Calculated properties

[M08-SO] Sc3Y2Al2N7 (R-3m, #166): calculated band gap = 3.7 eV
[mBJ] CaPtWO6 (P312, #149), lattice fixed to that of SrPtWO6: calculated band gap = 2.9 eV
[B3LYP] Pb3ZnSe2Te2 (R3m, #160): calculated band gap = 0.9 eV
[PBEsol] rutile SnO2 (P42/mnm), at 5 GPa: calculated band gap = 1.1 eV; vs experiment: SnO2 (rutile, P42/mnm) at ambient pressure: band gap = 3.59 eV (direct forbidden)
[HSE06] chalcopyrite CdSiSb2: calculated band gap = 0.9 eV
[HISS] HfZr3Ag2 (P4mm, #99): calculated band gap = 0.0 eV
[evGW@r²SCAN] gallium trichloride (P-1, #2): calculated band gap = 8.3 eV
[HSE06] Ga4PBiSb2 (R3m, #160): calculated band gap = 0.0 eV
[LDA] Ag2HgGeTe4 (I-4), -1.5% biaxial strain in the (001) plane: calculated band gap = 0.0 eV
[rev-vdW-DF2] InAl4P5 (Imm2, #44), applied [100]–[001] shear of +6.75%: calculated band gap = 1.2 eV
[HISS] KInC2O6 (R-3, #148), (0001) biaxial strain, ε = -0.8%: calculated band gap = 6.6 eV
[r2SCAN] Ag2Cu3Al2 (C2/m), -3% uniaxial strain along [001], other dimensions held: calculated band gap = 0.0 eV
[HSE06] Na3InP2O8 (C2/m, #12): calculated band gap = 5.4 eV
[PBEsol] Cd6ZnS2Se5 (R3m, #160): calculated band gap = 0.6 eV
[GW (G0W0 from PBEsol)] YN (P63/mmc), +1.5% shear strain between [1-100] and [11-20]: calculated band gap = 1.6 eV; vs experiment: unstrained YN (Fm-3m): band gap = 1.5 eV
[DD-RSH-CAM] LaLuNb2O8 (I-4, #82): calculated band gap = 7.0 eV
[LDA] TlAgSe (P4/nmm, #129), lattice fixed to that of KAgSe: calculated band gap = 0.0 eV
[r²SCANh] Ag2SnS2Te (Cmc21): calculated band gap = 1.2 eV
[HISS+SOC] AgSnSb (F-43m, #216), +0.75% uniaxial deformation along [001]: calculated band gap = 0.0 eV
[GLLB-SC] calcium nitride bromide (R-3m, #166): calculated band gap = 4.9 eV
[ωB97X] AgHg2GaSe4 (I-42m): calculated band gap = 4.4 eV
[MS1] Sr2TeI2 (P-3m1, #164), (0001) plane strained biaxially by +2%, remaining dimensions unchanged: calculated band gap = 3.4 eV
[HSE06] MgIn2HfO6 (R3, #146): calculated band gap = 4.2 eV
[HISS] Ca2Au (I4/mmm): calculated band gap = 0.0 eV
[r2SCAN] CdSnAsSb (R3m, #160), +4.5% uniaxial deformation along [0001]: calculated band gap = 0.0 eV
[B1WC] RbKO2 (C2/c, #15), uniaxial ε_[001] = +2.25%, ε⊥ = 0: calculated band gap = 3.5 eV
[r2SCAN] BeCdO2 (I-42d, #122), under 6 GPa: calculated band gap = 2.1 eV
[LDA] V4S5Te3 (P3m1, #156): calculated band gap = 0.0 eV
[HSEsol] copper metavanadate (P-1, #2), uniaxial ε_[001] = +1%, ε⊥ = 0: calculated band gap = 3.4 eV
[HSE06] TaW4Mo (P-3m1, #164): calculated band gap = 0.0 eV
[GW (G0W0 from r²SCAN)] MgInAlO4 (R3m, #160): calculated band gap = 4.9 eV
[PBEsol0] NaAgLiSb (P63mc, #186), (0001) biaxial strain, ε = -0.5%: calculated band gap = 1.0 eV